Simulation summary

Q: What does r²SCAN give for substitutional silicon on the bismuth site (SiBi) in BaBi3 [Pm-3m] (substituted fraction x = 1/24) (remark: doubtful)?
A: The density of states within about 0.4 eV of the Fermi energy is 0.537 states/eV per atom.

Q: What does SOGGA give for P substituting for Se (3-fold site) in a sheet of PtTa2S2Se4 (25% P) (remark: doubtful)?
A: The E_vac − EF is 5.3 eV.

Task: estimate the PBEsol result for the (100) surface plane of Zr5Cu2Al [I4/mmm] (8.6 Å thick film).
Answer: E_vac − EF 3.8 eV

Task: estimate the PBEsol result for the (001) surface plane of V3Ru [Cmcm] (6.3 Å thick film).
Answer: density of states within about 0.2 eV of the Fermi energy 1.284 states/eV per atom

Q: What does rev-vdW-DF2 give for the (100) surface plane of Ca2Ni2Zn [Immm] (6.1 Å thick film) (remark: doubtful: it includes the strain energy of another functional's geometry)?
A: The surface energy σ is 1.1 J m⁻².

Q: What does HSE06 give for Zn substituting for Ag in AgIBr2 [C2/m] (1 in 8)?
A: The substitutional energy is -0.1 eV.

Q: What does PBEsol give for ordered Ga0.6Al0.4P0.6Sb0.4 [Imm2]?
A: The me* is 0.38 mₑ.

Task: estimate the HSE06 result for SrPbSTe [R3m].
Answer: unit-cell edge length a 4.456 Å, length of lattice vector c 22.02 Å, theoretical density 5.981 g/cm³, nearest-neighbor distance averaged over all atoms 3.072 Å and average distance from Te to its 6 nearest neighbors 3.273 Å

Q: What does LDA give for 1T-HfTe2 [P-3m1]?
A: The density of states within about 0.2 eV of the Fermi energy is 0.280 states/eV per atom and the Fermi velocity averaged over the Fermi surface is 4.239 10⁵ m/s.

Task: estimate the HISS+SOC result for the (110) surface plane of PtPdCu2 [Fm-3m] (8.4 Å thick film).
Answer: E_vac − EF 5.3 eV

Task: estimate the WC result for ordered Cd0.25Mg0.5Hg0.25S0.75Se0.25 [Amm2] (remark: doubtful: it includes the strain energy of another functional's geometry).
Answer: formation energy -0.9 eV per atom

Q: What does r²SCAN give for a neutral calcium-on-thallium antisite (CaTl) in inverse perovskite Ca3TlN (40 atoms per supercell)?
A: The avg. 1NN radial relaxation around the defect (+ outward, − inward) is 0.131 Å and the maximum host-atom displacement Δr_max is 0.131 Å.

Task: estimate the r²SCAN result for a neutral gallium-on-antimony antisite (GaSb) in ordered GaAs0.8Sb0.2 [I-4] (40 atoms per supercell) (remark: doubtful).
Answer: cell spin magnetic moment 0.249 μ_B and largest local spin magnetic moment μ_spin 0.037 μ_B

Q: What does WC give for Zn2Sn2PBi3 [C2] (remark: doubtful: it includes the strain energy of another functional's geometry)?
A: The formation energy is 0.0 eV per atom.

Q: What does r²SCAN give for ordered Hf0.5Zr2.5CP [Amm2]?
A: The formation energy is -1.2 eV per atom.

Q: What does r2SCAN+D3(BJ)-ATM give for the (110) surface plane of VNbO4 [C2/m] (3.7 Å thick film) (remark: doubtful: it includes the strain energy of another functional's geometry)?
A: The surface energy σ is 0.9 J m⁻².

Q: What does HISS give for the (11-20) surface plane of TlCrVI6 [P312] (10.6 Å thick film)?
A: The largest local spin magnetic moment μ_spin is 3.742 μ_B.

Task: estimate the HSE06 result for a neutral niobium-on-tungsten antisite (NbW) in Nb2WCrC2 [P4mm] (24 atoms per supercell).
Answer: density of states within about 0.4 eV of the Fermi energy 0.381 states/eV per atom

Q: What does HSE06+D3 give for a 2D sheet of PbCdI4 [C2/m] (2-layer stack)?
A: The nearest-neighbor distance averaged over all atoms is 3.056 Å, the height difference Δz between the highest and lowest atoms is 10.80 Å and the average interlayer spacing is 7.158 Å.

Task: estimate the r2SCAN+SOC result for Hg substituting for Al (8-fold site) in Ca3Ag2Al9 [C2/m] (1 in 18) (remark: doubtful: it includes the strain energy of another functional's geometry).
Answer: substitutional energy -0.3 eV

Q: What does r²SCAN give for SrCo2N2 [I4/mcm]?
A: The V/N is 15 A^3/atom.

Task: estimate the HSE12s result for the (100) surface plane of LaPdGe2Si [I4mm] (4.4 Å thick film) (remark: doubtful).
Answer: density of states within about 0.2 eV of the Fermi energy 0.419 states/eV per atom

Task: estimate the LDA result for a 2D sheet of indium monoselenide.
Answer: electron affinity χ 4.8 eV

Q: What does PBEsol give for a film with its surfaces parallel to the (010) planes of ScAu5 (t ≈ 8 Å, outermost Au atoms replaced with Ni)?
A: The nearest-neighbor distance averaged over all atoms is 2.493 Å, the height difference Δz between the highest and lowest atoms is 5.648 Å and the distance from a substituent to the closest unsubstituted atom of the slab is 2.488 Å.